DFT results

LAK on r²SCAN geometries gives an O atom (bonded to 2 In and 1 Ga; 3.35 Å from the defect) at interstitial H (charge -1; as a hydroxyl; nearest metals Zn at 2.6 Å, Ga at 2.7 Å, In at 2.7 Å, Zn at 2.8 Å and Ga at 2.8 Å) in a-InGaZnO4 (remark: such values missed their lab check; a learned potential made the glass; metals trap two of the electrons, and in HSE06 such forms are almost never as stable as charge +1) a ¹⁷O C_Q of 4.48 MHz.